Simulation summary

amorphous In-Zn oxide (In:Zn = 2:1), In atom (bonded to 4 O; 3.71 Å from the defect) at an O vacancy (charge 0; the missing O was bonded to 4 In; nearest metals In at 1.7 Å, In at 2.4 Å, In at 2.5 Å, In at 2.8 Å and Zn at 3.7 Å)
functional: HSE06 on r2SCAN geometries
remark: such values missed their lab check, which had only other elements; a learned potential made the glass; includes a lasting rearrangement of the glass
¹¹⁵In NQCC (C_Q): 380 MHz

(001)-oriented polar orthorhombic HfO$_{2}$ (space group Pca2_1) between short-circuited molybdenum-terminated MoN(0001) electrodes, 8 cation monolayers, single-domain state, abrupt contacts to NiAs-type MoN strained onto the film, P defined relative to centrosymmetric cubic fluorite
functional: r2SCAN+rVV10
remark: not checked against measurements; the electrode is strained by up to 5.7%
out-of-plane electric field in the film (negative when opposite to the polarization): 3.6 MV/cm

zincblende gallium arsenide (F-43m), H$_{\mathrm{i}}$–Va$_{\mathrm{As}}$, spin-polarized, total moment 1 μB at charge state +1 and 0 μB at charge state 0
functional: HISS
remark: one charge is never the lowest (negative U); one vibration describes it poorly; other motions may carry the capture; from an extrapolated curve; such barriers missed their lab check, and real ones can be far lower
Marcus electron-capture barrier, q = +1: 0.02 eV

Zn4SeS3 (P-43m), K on Zn's site, an ordered alloy
functional: HSE
remark: a lower state may be missing; a charge may not be stable; not checked against measurements
zero-phonon line (ZPL) for electron capture at q = 0: 2.56 eV
reorganization energy for electron capture by the q = 0 defect: 0.38 eV
average vibrational quantum for electron capture by a centre of charge 0: 24 meV
classical barrier for nonradiative electron capture in the 0 charge state: 3.09 eV
peak photon energy emitted if electron capture by the 0 charge state is radiative: 2.18 eV
spectral width of the emission at T = 300 K (e⁻ capture, initial q = 0): 0.34 eV

BN (F-43m), Cu on B's site, charge +1, spin 3/2, about Td symmetry, nucleus: B with 4 N at 1.54 to 1.57 Å, 2.61 Å from the atom with the most spin, mean of 12 alike
functional: HSE
∫(ρ↑ − ρ↓) dV over the atom's Voronoi cell: -0.001 electrons
PAW-sphere s spin population of the atom: -0.002 electrons
l = 1 component of the spin population in the atom's PAW sphere: -0.005 electrons

W (Im-3m), ordered alloy with Rh on 1 of 16 W sites, neutral W15Rh cell of symmetry Pm-3m, in tension along [100], other stresses relaxed
functional: RPBE
true tensile stress at 15% strain: 21.1 GPa

α-quartz silica (P3$_{2}$21), Zr$_{\mathrm{Si}}$–S$_{\mathrm{O}}$, charge state +1, total spin 1/2, approximate point group C1
functional: PBEsol on HSE06 geometries
total net spin on oxygen atoms: 0.19 electrons
total net spin on sulfur atoms: 0.81 electrons
total net spin on silicon atoms: 0.01 electrons
total net spin on zirconium atoms: -0.01 electrons

m-hafnium oxide, N$_{\mathrm{O}}$–Ba$_{\mathrm{Hf}}$, charge +3, on the O site with 3 Hf at 2.04 to 2.14 Å, atom: O with 1 N at 1.26 Å, 2 Hf at 2.21 to 2.66 Å and 1 Ba at 2.50 Å, 1.3 Å from the defect
functional: HSE06 ΔSCF on r2SCAN geometries
remark: such values missed their lab check
O 1s core-level shift relative to the same site in the perfect crystal: 4.95 eV
O 1s core-level shift with respect to the site-averaged pristine bulk value: 4.69 eV